compound & symmetry & case & theory & remark & surface energy [J m⁻²] \\
\hline
(0001)-oriented trigonal Co$_{3}$Si$_{2}$ surface & P$\bar{3}$m1 & 9.3 Å thick layer & DFT-HSE06 & doubtful: it includes the strain energy of another functional's geometry & 2.2 \\
(11$\bar{2}$0)-oriented rhombohedral MgVN$_{2}$ surface & R$\bar{3}$m & 4.3 Å thick layer & DFT-PBEsol & - & 2.4 \\